Simulation summary

Calculations on Ag$_3$AlS$_4$ (I-42m) (on the lattice of Cu3AlS4) with BLYP yield a density of states within about 0.2 eV of the Fermi level of 0.588 states/eV per atom. With r²SCAN, we obtain for Cd3MgS2Se2 (Cmmm) (-0.5% uniaxial strain along [010]) a lattice constant a of 7.861 Å, a lattice constant b of 10.97 Å, a lattice constant c of 3.916 Å, a density of 5.739 g/cm³, a mean distance to the nearest neighbour of 2.725 Å and a shortest distance from Mg to its first shell of neighbours of 2.700 Å.